Calculated properties

## FeTe<sub>2</sub> [#164]
MACE-MPA-0 (machine-learned potential) results
remark: doubtful: it includes the strain energy of another functional's geometry
E<sub>f</sub>: -0.07 eV atom⁻¹
experiment: FeTe2 (Pnnm): formation enthalpy = -17.2 kcal/mol (298 K)

## Li<sub>2</sub>AuAs [#225]
PBE+D4 results
calculated E<sub>gap</sub>: 0.00 eV

## Zn4SeTe3 [P3m1]
WC results
direction-averaged hole mass m<sub>h</sub> (harmonic mean): 0.180 m_e

## HfZrS<sub>2</sub>Se<sub>2</sub>, nanosheet, +1.5% biaxial strain in its plane
PBE results
strain energy: 4.608 meV atom⁻¹
mean in-plane stress (σ<sub>xx</sub> + σ<sub>yy</sub>)/2 (negative in compression): 1.200 N/m

## AlB<sub>3</sub>P<sub>4</sub> [#215]
GW (G0W0 from PBEsol) results
calculated min. direct gap: 1.523 eV

## Ga3As2Sb [Imm2], -0.75% biaxial strain in the (001) plane
HSE06@PBE results
calculated E<sub>gap</sub>: 0.83 eV

## chalcopyrite AgGaS<sub>2</sub>, +1% biaxial strain in the (001) plane
HSE06@PBE results
calculated min. direct gap: 2.123 eV
experiment: unstrained AgGaS2 (I-42d): band gap = 2.73 eV

## CrNbO<sub>4</sub> [#119]
r2SCAN results
V/N: 12.0 Å³/atom

## HfSSe [#156], +1% biaxial strain in the (0001) plane
GW (G0W0 from PBE) results
calculated min. direct gap: 2.469 eV

## TiSi [#65], at 5 GPa
r2SCAN results
calculated E<sub>gap</sub>: 0.00 eV
experiment: TiSi (Pnma) at ambient pressure: band gap = 0 eV (metallic, no gap)

## LiV2O4 [Fd-3m], +1.5% biaxial strain in the (001) plane
LDA results
DOS near E<sub>F</sub> (about ±0.4 eV): 0.739 states/eV per atom
degree of spin polarisation around E<sub>F</sub>: 52.57 %
maximum local spin moment: 0.885 μ_B

## La<sub>3</sub>Ir<sub>4</sub>Fe<sub>4</sub>B<sub>6</sub> [#42]
r2SCAN results
calculated E<sub>gap</sub>: 0.00 eV